Calculated properties

Ag2 Au1 Pt1 [#99] by r2SCAN meta-GGA → average volume per atom 16.7 Å3/atom
Ac1 K2 La1 Se4 [#10] by r2SCAN meta-GGA (remark: doubtful) → electron effective mass 0.64 m_0
LiAlS2 [I-42d] by PET-OMat-S (machine-learned potential) → elastic stiffness constant C44 35.59 GPa, Poisson's ratio (Voigt–Reuss–Hill average) 0.276, isotropic aggregate VP 6.199 km/s, isotropic aggregate VS 3.447 km/s, θD^el 420.4 K
K1 Rb3 Se2 [#115] by PET-OMat-S (machine-learned potential) → elastic stiffness constant C44 5.90 GPa, Poisson's ratio (Voigt–Reuss–Hill average) 0.300, isotropic aggregate VP 2.835 km/s, isotropic aggregate VS 1.516 km/s, θD^el 143.6 K
Mg3 Pb4 S7 [#166] by DFT (PBEsol) → elastic stiffness constant C33 113.7 GPa, elastic stiffness constant C44 48.79 GPa, Poisson's ratio (Voigt–Reuss–Hill average) 0.276, isotropic aggregate VP 4.287 km/s, isotropic aggregate VS 2.385 km/s, θD^el 281.8 K
PtCd3 [C2/m] by r2SCAN meta-GGA (remark: without LO-TO splitting) → ω_max(Γ) 161 cm-1
Co4 Cu1 Nb3 [#139] by MACE-MPA-0 (machine-learned potential) → average volume per atom 13.5 Å3/atom
K1 S2 Y1 [#164], using the KBiS₂ cell parameters by r2SCAN meta-GGA (remark: without LO-TO splitting) → ω_max(Γ) 261 cm-1